| Formula | Space group | Case | Method | Remark | Result |
|---|---|---|---|---|---|
| ZnLaMg | P-62m | - | HSE06 hybrid DFT | - | lowest ω_opt(Γ) (< 0 if imaginary) 73.63 cm^-1 |
| LaLuSe3 | Pnma | - | r2SCAN meta-GGA | - | directionally averaged hole effective mass (harmonic mean) 0.421 mₑ |
| F | R-3m | - | HSE06+D3 | doubtful: two programs disagree under rVV10 | calculated direct gap Eg,dir 6.071 eV |
| Sn2CdO5 | Cmcm | - | DFT-LDA | doubtful | directionally averaged hole effective mass (harmonic mean) 1.234 mₑ |
| NiPd2V | P4/mmm | in the unit cell of VPd2Au | HSE06 hybrid DFT | - | net spin moment 0.9 μB per atom |
| Cs2Na2OAt2 | I4/mmm | - | DFT-LDA | - | formation enthalpy -1.4 eV per atom |
| half-Heusler CdNaAs | - | - | SOGGA | - | lowest ω_opt(Γ) (< 0 if imaginary) 133.0 cm^-1 |
| ordered Ge0.625Si0.375 | R3m | uniaxially strained by +2.4% along [11-20], zero transverse strain | r2SCAN meta-GGA | - | lowest ω_opt(Γ) (< 0 if imaginary) 62.33 cm^-1 |